DFT results

compound	space group	method	remark	ΔE relative to the P-6m2 ordered structure (0% unlike pairs) [meV per atom]
BiCu2Ba2As	Pmmn	DFT-PBEsol	-	-17.66
MoWS4	Pmma	GFN1-xTB (tight binding)	doubtful: it relaxed to a cell whose proportions differ from the given one's by over 8%	4.106